rhombohedral InAlAsSb [No. 160], at 2 GPa by PET-OMAD-S (machine-learned potential) → volume 27.6 Å^3/atom
rhombohedral cesium dichloroiodide [No. 166], +4.5% shear strain between [0001] and [1-100] by PBEsol → strain energy 1.364 meV per atom, tangential stress 0.279 GPa
cubic magnesium titanium oxide (MgTi<sub>2</sub>O<sub>4</sub>) [No. 227] by r²SCAN → volume 10.8 Å^3/atom
monoclinic iron thallium fluoride (FeTl<sub>2</sub>F<sub>8</sub>) [No. 14] by r²SCAN → magnetization M 0.43 Bohr magnetons per atom
trigonal BiSbS<sub>3</sub> [No. 156] by PBE → theoretical smallest valence-to-conduction band gap at the same k-point 0.607 eV
tetragonal Na<sub>6</sub>AsPSe<sub>8</sub> [No. 81], +1.5% biaxial strain in the (001) plane, other dimensions held by PBE → strain energy 1.113 meV per atom, average in-plane stress (σ<sub>xx</sub> + σ<sub>yy</sub>)/2 (tensile > 0) 0.644 GPa
Pb2AlBiO6 [P4/mmm] by LAK → volume 13.4 Å^3/atom
tetragonal CoSbO<sub>4</sub> [No. 119], -1.6% biaxial strain in the (100) plane by SevenNet-l3i5 (machine-learned potential) → strain energy 4.068 meV per atom, average in-plane stress (σ<sub>xx</sub> + σ<sub>yy</sub>)/2 (tensile > 0) -3.373 GPa
Ge3Si7 [Cm], -2% biaxial strain in the (100) plane by PBE → volume 20.8 Å^3/atom
Ta2TiMoO8 [No. 44] by PBE (remark: doubtful) → maximum local spin moment 1.912 Bohr magnetons
MgEu [Pm-3m], -1% uniaxial strain along [001] by PBE → theoretical electronic band gap 0.00 eV
hexagonal titanium molybdenum nitride (TiMoN<sub>2</sub>) [No. 194], -3% biaxial strain in the (0001) plane, other dimensions held by PET-OMat-S (machine-learned potential) (remark: without LO-TO splitting) → highest optical phonon frequency at Γ 685 cm⁻¹
monoclinic tin tungsten selenide (SnWSe<sub>4</sub>) [No. 10] by r²SCAN → density of states within about 0.2 eV of the Fermi energy 0.335 states/eV per atom
monoclinic ordered Sc<sub>0.5</sub>In<sub>0.5</sub>N [No. 6] by LDA (VWN) → conduction-band effective mass 0.37 m_0
hexagonal ordered Sc<sub>0.75</sub>Ga<sub>0.25</sub>N [No. 187] by PET-MAD-S 1.6 (machine-learned potential) → E<sub>f</sub> -1.64 eV per atom
MoSeTe [Pm], +1% uniaxial strain along [001] by LDA → theoretical smallest valence-to-conduction band gap at the same k-point 0.837 eV
orthorhombic Pb<sub>2</sub>SbTaO<sub>6</sub> [No. 38] by PBEsol → theoretical smallest valence-to-conduction band gap at the same k-point 0.940 eV
CdZnTe2 [P3m1], +0.75% biaxial strain in the (0001) plane by PBEsol+D3 → directionally averaged hole effective mass (harmonic mean) 0.222 m_0, strain energy 0.944 meV per atom, average in-plane stress (σ<sub>xx</sub> + σ<sub>yy</sub>)/2 (tensile > 0) 0.673 GPa
hexagonal intermetallic YIr<sub>5</sub> [No. 191] by PBEsol → volume 16.9 Å^3/atom
alpha-GaPO4 [P3121], +4.5% shear strain between [1-100] and [0001] by r²SCAN+D3(BJ)-ATM → strain energy 3.041 meV per atom, tangential stress 1.732 GPa
orthorhombic intermetallic Fe<sub>4</sub>Co<sub>5</sub>Pt [No. 65] by PET-OMat-S (machine-learned potential) → volume 12.0 Å^3/atom
wurtzite aluminum arsenide by PBEsol → ε<sub>s</sub> 11.6; vs lab value: AlAs (zincblende, F-43m): static permittivity 10.06
tetragonal yttrium indium fluoride (YInF<sub>6</sub>) [No. 123], +1.5% biaxial strain in the (110) plane by r²SCAN → strain energy 3.493 meV per atom, average in-plane stress (σ<sub>xx</sub> + σ<sub>yy</sub>)/2 (tensile > 0) 1.899 GPa
tetragonal ordered Ga<sub>0.875</sub>Al<sub>0.125</sub>As [No. 115] by WC → theoretical electronic band gap 0.52 eV